DFT results

compound  system  functional  remark  work function Φ [eV]
HfPtSe3Te  2D sheet  revPBE  doubtful  4.4